Calculated properties

* reduced-density amorphous InGaZnO4 (ρ = 4.75 g cm⁻³), O atom (bonded to 1 In, 1 Ga and 1 Zn; 3.05 Å from the defect) at an O vacancy holding one H (charge -1; as H on metal; the missing O was bonded to 2 In, 1 Ga and 1 Zn; nearest metals Ga at 1.7 Å, Zn at 2.6 Å, In at 2.6 Å, In at 3.0 Å and Zn at 3.4 Å): DFT-r2SCAN (remark: not checked against measurements; a learned potential made the glass; it may ionize in a larger cell; metals trap two of the electrons, and in HSE06 such forms are almost never as stable as charge +1; includes a lasting rearrangement of the glass; without the cell's charged background, about 0.2 eV higher per unit of positive charge; with the core hole its sign may differ) initial-state chemical shift of the O 1s binding energy from its mean in the defect-free film 0.01 eV, O 1s binding energy shift in the initial-state approximation, relative to the same atom without the defect -0.19 eV